Computed values

AlGeSe4 (I-42m) by r²SCAN+rVV10 -> average volume per atom 26 Å³ per atom
W17FeSi36 (No. 123) by r2SCAN -> average volume per atom 13 Å³ per atom
lanthanum monosilicide (No. 63) by r2SCAN -> elastic shear modulus 45 GPa, Young modulus 110 GPa
LiTiSiO4 (No. 62), (201)-oriented surface by r2SCAN (remark: may be polar) -> surface energy per unit area 1.2 J/m2